* BiTe₂Y₃ (Immm, #71), spin-orbit: if heavy: the Boltzmann equation for a metal (r2SCAN, scaled by Ziman's formula, with PBEsol's spin-orbit correction) phonon-limited resistivity at 77 K from the Ziman formula (r2SCAN, including any spin-orbit correction) 7.41 micro-ohm cm
* Hf4N5 (I4/m), spin-orbit: if heavy: the Boltzmann equation for a metal (r2SCAN, scaled by Ziman's formula, with PBEsol's spin-orbit correction) phonon-limited resistivity at 77 K from the Ziman formula (r2SCAN, including any spin-orbit correction) 8.86 micro-ohm cm
* Al₆LuY (P4/mmm, #123), spin-orbit: if heavy: the Boltzmann equation for a metal (r2SCAN, scaled by Ziman's formula, with PBEsol's spin-orbit correction) phonon-limited resistivity at 77 K from the Ziman formula (r2SCAN, including any spin-orbit correction) 0.86 micro-ohm cm
* La₃P₄Th (Pm-3m, #221), spin-orbit: if heavy: the Boltzmann equation for a metal (r2SCAN, scaled by Ziman's formula, with PBEsol's spin-orbit correction) phonon-limited resistivity at 77 K from the Ziman formula (r2SCAN, including any spin-orbit correction) 3.32 micro-ohm cm
* Pt₂Te₃ (R-3m, #166): the Boltzmann equation for a metal (r2SCAN, scaled by Ziman's formula, with PBEsol's spin-orbit correction) phonon-limited resistivity at 77 K from the Ziman formula (r2SCAN, including any spin-orbit correction) 6.43 micro-ohm cm
* CGaTa₂ MAX phase (P6₃/mmc, #194), spin-orbit: if heavy: the Boltzmann equation for a metal (r2SCAN, scaled by Ziman's formula, with PBEsol's spin-orbit correction) phonon-limited resistivity at 77 K from the Ziman formula (r2SCAN, including any spin-orbit correction) 3.34 micro-ohm cm
* Rh2Te (I4/mmm), spin-orbit: if heavy: the Boltzmann equation for a metal (r2SCAN, scaled by Ziman's formula, with PBEsol's spin-orbit correction) phonon-limited resistivity at 77 K from the Ziman formula (r2SCAN, including any spin-orbit correction) 2.60 micro-ohm cm
* Li2Y2MgHfZr3N8 (P3m1), spin-orbit: if heavy: the Boltzmann equation for a metal (r2SCAN, scaled by Ziman's formula, with PBEsol's spin-orbit correction) phonon-limited resistivity at 77 K from the Ziman formula (r2SCAN, including any spin-orbit correction) 2.12 micro-ohm cm